Calculated properties

We ran ωB97X-D3(BJ) on gaseous Co(iPr-amd)2 (name: bis(N,N'-diisopropylacetamidinato)cobalt) and found that its Co–N distance (center to ligand) is 2.029 Å, its smallest N–Co–N valence angle is 66 deg and its maximum bond angle θ(N-Co-N) is 136 deg.